Formula, Space group, Case, Functional, Remark, top zone-centre optical mode [cm-1]
Ga2AlN3, I-4m2, -, PBEsol, without LO-TO splitting, 735
Mn4S3Se, Cm, on the lattice of Cd4S3Se, r²SCAN, without LO-TO splitting, 244
Ag2GeTe2Se, Cmc21, -, LDA, without LO-TO splitting, 234
In3AlAs2Sb2, P3m1, -1% uniaxial strain along [0001], GAM, without LO-TO splitting, 313
intermetallic LiTaPtZn, F4̄3m, -, PBEsol, without LO-TO splitting, 424
intermetallic ScLa₂Ga₃, P4/mmm, -, PBEsol, without LO-TO splitting, 192
1T-PtSe₂, -, under +2.25% shear between [112̄0] and [0001], HSE06+D3(BJ), doubtful: it relaxed to a cell whose proportions differ from the given one's by over 8%; without LO-TO splitting, 242
PoGa₂S₄, I4/m, (001) plane strained biaxially by +1.2%, PBEsol, without LO-TO splitting, 392